{"compound": "BiAgCs2Br6 double perovskite", "method": "optB86b-vdW", "magnetic moment per atom [μ_B/atom]": 0.00}
{"compound": "GaTlTe2", "space_group": "I4/mcm, #140", "method": "r2SCAN+rVV10", "magnetic moment per atom [μ_B/atom]": 0.00}
{"compound": "Mg3CdS4", "space_group": "I-42m", "method": "r2SCAN+rVV10", "magnetic moment per atom [μ_B/atom]": 0.00}
{"compound": "GaInHgO4", "space_group": "Imma, #74", "method": "DFT (r2SCAN)", "magnetic moment per atom [μ_B/atom]": 0.00}
{"compound": "CuTiSi", "space_group": "Pnma, #62", "method": "DFT (r2SCAN)", "magnetic moment per atom [μ_B/atom]": 0.00}
{"compound": "Co4CaCsP4", "space_group": "P4/mmm, #123", "method": "DFT (r2SCAN)", "remark": "the magnetic order is undecided", "magnetic moment per atom [μ_B/atom]": 0.16}
{"compound": "ordered In0.875Ga0.125P", "space_group": "F-43m, #216", "method": "r2SCAN+rVV10", "magnetic moment per atom [μ_B/atom]": 0.00}
{"compound": "Au2CdGeSe2S2", "space_group": "C2, #5", "method": "r2SCAN+rVV10", "magnetic moment per atom [μ_B/atom]": 0.00}